First-principles data

Within DFT-r2SCAN, orthorhombic ZrTa3B6 in Amm2 is found to have a G-modulus of 227 GPa and a Young's modulus (Y) of 539 GPa.
Within r2SCAN+DMFT at 600 K with a fixed double counting, paramagnetic, NbWMn4 in F-43m (double counting: fixed, bands: r2scan, kelvin: 600) is found to have an energy gap from paramagnetic DMFT of 0.0 eV.
Within DFT-r2SCAN, the (011) surface of Li5InO4 in Pmmn is found to have an ionization potential (IP) of 5.03 eV.
Within DFT-r2SCAN, cubic NbV4Ga3 in Im-3m is found to have a D_calc of 7.04 g/cm3, a ΔE vs. competing phases of 71 meV per atom, a cohesive energy of 4.46 eV per atom and a DOS at the Fermi level of 0.79 per eV per atom.